First-principles data

C3 Ge1 Si4 (Pmn21) | hybrid DFT (HSE06) | density of states within about 0.4 eV of the Fermi energy 0.098 states/eV per atom
Cd3SnSe4 (I-42m), (100) surface, 6.2 Å film | r2SCAN+D3(BJ) (remark: doubtful: it includes the strain energy of another functional's geometry) | surface energy σ 0.64 J m⁻²